First-principles data

With PBEsol+U, we obtain for tetragonal MoCrBiAgO8 [No. 82] an effective mass of electrons of 1.63 mₑ.
With DFT (LDA), we obtain for a (001) slab of tetragonal CuSr2O4 [No. 139] (film 6.0 angstroms in thickness) an E_vac − E_F of 4.10 eV.
With DFT-PBE, we obtain for a (010) slab of MnP-type platinum silicide (film 7.3 angstroms in thickness) an E_vac − E_F of 4.87 eV. In the lab, PtSi (Pnma) shows a work function of 5.4 eV (approximate mid-value of reported values).
With DFT-PBE, we obtain for Rh at the Ru position in marcasite ruthenium diphosphide (1 out of 8) a calculated largest energy gap near the Fermi level of 0.219 eV and a calculated electronic gap between occupied and empty levels of 0.000 eV. Measurements on undoped RuP2 (Pnnm) find an optical gap of 1.0 eV (298 K, approximate, sintered sample, diffuse reflectance).
Calculations on orthorhombic WSiGe [No. 65] with DFT (LDA) yield an a of 4.579 Å, a unit-cell parameter b of 7.950 Å and a unit cell dimension c of 4.574 Å.
Calculations on cubic TlRbCl3 [No. 225] with PBEsol+D3 (remark: doubtful: it includes the strain energy of another functional's geometry) yield a formation energy of -1.56 eV per atom.
With PW91, we obtain for a 2D sheet of GST124 (GeSb2Te4) an ionisation energy of 5.01 eV.
Calculations on ilmenite-type lithium niobate with vdW-DF2 yield a bulk elastic modulus of 79 GPa. Measurements on LiNbO3 (R3c) find a bulk modulus of 112 GPa.
With RPBE+D3, we obtain for C at the N position (site 3 of 8) in monoclinic Si5GeN8 [No. 6] (1 out of 16) a net spin magnetisation per cell of 0.999 μB and a highest spin magnetic moment among all atomic sites of 0.370 μB.
With PET-OMAD-S (machine-learned potential), we obtain for orthorhombic Mg7SiN6 [No. 72] a formation energy of -0.90 eV per atom.
With DFT-r2SCAN, we obtain for a neutral Ti monovacancy (site 2 of 2) in monoclinic Ti4ZrN5 [No. 12] (supercell size: 30 atoms, reference: pure elements) a formation energy E_f of 2.86 eV.
Calculations on Ni substituting for Li in RbLiO [P63/mmc] (1 in 8) with RPBE yield a net spin magnetisation per cell of 1 μB and a highest spin magnetic moment among all atomic sites of 0.828 μB.
With DFT-r2SCAN, we obtain for a 2D sheet of rhombohedral Sn3S2Se4 [No. 146] (1L nanosheet) (remark: doubtful) an E_vac − E_CBM of 5.32 eV.
Calculations on S at the P position in cubic Ga4As3P [No. 215] (1 out of 4) with DFT (LDA) (remark: doubtful) yield an energy of substitution of 0.29 eV.
Calculations on hexagonal Pt5Y [No. 191] with DFT-r2SCAN (remark: doubtful: it includes the strain energy of another functional's geometry) yield a formation energy of -0.75 eV per atom.
Calculations on a 2D sheet of monoclinic AgBP2S6 [No. 5] (1L nanosheet) with r²SCAN+rVV10 yield a formation energy of -0.20 eV per atom.